1. MgGa (C2/m), -0.8% uniaxial strain along [001]: PBEsol density of states within about 0.2 eV of the Fermi energy 0.369 states/eV per atom, mean Fermi velocity ⟨vF⟩ 10.84 10⁵ m/s, total energy per atom referenced to zero strain 0.354 meV per atom, uniaxial stress σ (positive in tension) -0.577 GPa